At the DFT (PBEsol) level, LaAuSn [P6_3mc, hexagonal] (biaxially strained by +2% in the (0001) plane) shows a min. optical phonon freq. at Γ (imag. as negative) of 58.44 cm^-1.
According to DFT (PBEsol), Ti2Ag [I4/mmm, tetragonal] (ε_[100] = -2%, uniaxial) has a min. optical phonon freq. at Γ (imag. as negative) of 128.2 cm^-1.
According to PET-OMAD-S (machine-learned potential), BaCdAl [I4/mmm, tetragonal] has a min. optical phonon freq. at Γ (imag. as negative) of 63.49 cm^-1.
At the MACE-MPA-0 (machine-learned potential) level, InRh2Si [P4/mmm, tetragonal] shows a min. optical phonon freq. at Γ (imag. as negative) of 59.49 cm^-1.
According to hybrid DFT (HSE06), Ta2Mo3 [I4/mmm, tetragonal] has a min. optical phonon freq. at Γ (imag. as negative) of 84.06 cm^-1.
At the DFT (r2SCAN) level, ordered Hg0.5Zn0.5Se0.75Te0.25 [Cm, monoclinic] (biaxially strained by -1.2% in the (001) plane) shows a min. optical phonon freq. at Γ (imag. as negative) of 17.71 cm^-1.
According to DFT (r2SCAN), BeCd3S4 [P-43m, cubic] (biaxially strained by +0.5% in the (001) plane) has a min. optical phonon freq. at Γ (imag. as negative) of 56.59 cm^-1, a ⟨ε_∞⟩ of 5.426, an isotropically averaged refractive index n(λ → ∞) of 2.329 and an optical birefringence (extraordinary minus ordinary) of -0.007.
According to DFT (PBEsol), Ga4AlN3Sb2 [R3m] has a min. optical phonon freq. at Γ (imag. as negative) of -25.40 cm^-1.
At the PET-OMAD-S (machine-learned potential) level, KCl2 [C2/m, monoclinic] shows a min. optical phonon freq. at Γ (imag. as negative) of 41.27 cm^-1.
According to DFT (PBEsol), ZrTaAg [P4/nmm, tetragonal] has a min. optical phonon freq. at Γ (imag. as negative) of 78.41 cm^-1, a 300 K lattice-scattering resistivity in the basal plane of 24.19 μΩ-cm, a phonon resistivity ρ_ph parallel to c at T = 300 K of 35.62 μΩ-cm, an EPC constant λ of 0.573 and an electron mean free path (EMFP) at 300 K of 4.265 nm.
At the DFT (PBEsol) level, Y2ZrIn2 [Immm, orthorhombic] shows a min. optical phonon freq. at Γ (imag. as negative) of 38.57 cm^-1, an EPC constant λ of 0.452 and an electron mean free path (EMFP) at 300 K of 2.817 nm.
At the PET-OMAD-S (machine-learned potential) level, AgV4GaC2 [P-6m2, hexagonal] shows a min. optical phonon freq. at Γ (imag. as negative) of 66.14 cm^-1.
At the PET-OMat-S (machine-learned potential) level, Li2ZnGeTe4 [I-4] shows a min. optical phonon freq. at Γ (imag. as negative) of 42.08 cm^-1.
At the DFT-LDA level, SnTiGe2Te2 [P4mm, tetragonal] (ε_[001] = -1.2%, uniaxial) shows a min. optical phonon freq. at Γ (imag. as negative) of 35.85 cm^-1.
At the DFT (PBEsol) level, Lu2C3N6 [C2/m, monoclinic] shows a min. optical phonon freq. at Γ (imag. as negative) of 83.90 cm^-1, a ⟨ε_∞⟩ of 4.792 and an isotropically averaged refractive index n(λ → ∞) of 2.189.
According to PET-MAD-S 1.6 (machine-learned potential), Nb4SnC2P [P-6m2, hexagonal] has a min. optical phonon freq. at Γ (imag. as negative) of 76.12 cm^-1.
According to hybrid DFT (HSE06), AgCuF6 [R-3, rhombohedral] has a min. optical phonon freq. at Γ (imag. as negative) of 117.6 cm^-1.
At the PET-MAD-S 1.6+D3(BJ) (machine-learned potential) level, KRbMg3GeP4 [P2] (+2.4% uniaxial strain along [001]) shows a min. optical phonon freq. at Γ (imag. as negative) of 59.46 cm^-1.
According to hybrid DFT (HSE06), ZrIn2Si [I4/mmm, tetragonal] has a min. optical phonon freq. at Γ (imag. as negative) of 80.45 cm^-1.
At the DFT (PBEsol) level, Sc2PbHfO6 [R3, rhombohedral] shows a min. optical phonon freq. at Γ (imag. as negative) of 80.26 cm^-1, a ⟨ε_∞⟩ of 5.460, an isotropically averaged refractive index n(λ → ∞) of 2.337 and an optical birefringence (extraordinary minus ordinary) of -0.065.
According to DFT (r2SCAN), CsK2AsO4 [I-42m, tetragonal] (at 10 gigapascals) has a min. optical phonon freq. at Γ (imag. as negative) of 37.95 cm^-1, a ⟨ε_∞⟩ of 2.776, an isotropically averaged refractive index n(λ → ∞) of 1.666 and an optical birefringence (extraordinary minus ordinary) of -0.007.
At the DFT (PBEsol) level, SrRuCuSi2 [I-4m2, tetragonal] shows a min. optical phonon freq. at Γ (imag. as negative) of 145.5 cm^-1, a 300 K lattice-scattering resistivity in the basal plane of 26.14 μΩ-cm, a phonon resistivity ρ_ph parallel to c at T = 300 K of 42.45 μΩ-cm, an EPC constant λ of 0.435 and an electron mean free path (EMFP) at 300 K of 4.593 nm.
At the PET-OMat-S (machine-learned potential) level, Na4Li2PSb [Amm2] shows a min. optical phonon freq. at Γ (imag. as negative) of 67.86 cm^-1.
At the DFT (PBEsol) level, Hf2SnN [P6_3/mmc, hexagonal] (at the lattice parameters of Hf2GeN) shows a min. optical phonon freq. at Γ (imag. as negative) of 70.78 cm^-1.
According to rVV10, tetradymite-type Bi2Se2Te ((0001) plane strained biaxially by +1.5%, remaining dimensions unchanged) has a min. optical phonon freq. at Γ (imag. as negative) of 38.90 cm^-1.
At the PET-OMat-S (machine-learned potential) level, Pt3Te2 [R32, rhombohedral] shows a min. optical phonon freq. at Γ (imag. as negative) of 82.76 cm^-1.
At the DFT (PBEsol) level, TiV2Ga3 [Cmmm, orthorhombic] (+2.4% uniaxial deformation along [010], cell otherwise fixed) shows a min. optical phonon freq. at Γ (imag. as negative) of 164.9 cm^-1.
At the PET-OMAD-S (machine-learned potential) level, CuAuCdSiTe4 [I-4] shows a min. optical phonon freq. at Γ (imag. as negative) of 28.80 cm^-1.
According to hybrid DFT (HSE06), Ga3Al2BAs6 [P3m1, trigonal] ((0001) plane strained biaxially by +1.6%, remaining dimensions unchanged) has a min. optical phonon freq. at Γ (imag. as negative) of 44.16 cm^-1.
According to hybrid DFT (HSE06), IrCu2 [Immm, orthorhombic] has a min. optical phonon freq. at Γ (imag. as negative) of 118.7 cm^-1.
At the DFT (r2SCAN) level, Li2GaF5 [P4/mmm, tetragonal] shows a min. optical phonon freq. at Γ (imag. as negative) of -278.8 cm^-1, a ⟨ε_∞⟩ of 1.862, an isotropically averaged refractive index n(λ → ∞) of 1.364 and an optical birefringence (extraordinary minus ordinary) of 0.027.
At the MACE-MPA-0 (machine-learned potential) level, ordered Mg0.4Zn0.6O [Cm, monoclinic] shows a min. optical phonon freq. at Γ (imag. as negative) of 105.4 cm^-1.